{"formula": "amorphous InGaZnO4 (cooled at 3 K/ps)", "case": "Ga atom (bonded to 4 O; 3.54 Å from the defect) at an O vacancy (charge 0; the missing O was bonded to 3 In; nearest metals In at 1.7 Å, In at 2.1 Å, In at 2.4 Å, Ga at 2.9 Å and Ga at 3.5 Å)", "xc": "LAK on r2SCAN geometries", "remark": "such values missed their lab check; a learned potential made the glass; the sign means little, as η is near 1", "nuclear quadrupole coupling constant C_Q of ⁷¹Ga [MHz]": 22.2}